{"compound": "clean, distorted cubic TaN(100) surface", "system": "surface N atom (bonded to 2 Ta, and to Si of the adsorbate; 1.2 Å above the adsorbate-free surface's top heavy atom) beside reacted SiCl2 (split into ClSi (on N and Ta) and Cl (on Ta)), coverage 0.65 per nm²", "method": "r2SCAN+rVV10", "remark": "the thin slab distorts; the surface is metastable, as it has a lower form; includes a rearrangement of the slab; other products may be lower", "minimum N–Ta bond length [angstrom]": 2.04, "maximum bond distance r_max(N–Ta) [angstrom]": 2.26, "N(surface)-Si(adsorbate) bond distance [angstrom]": 1.72}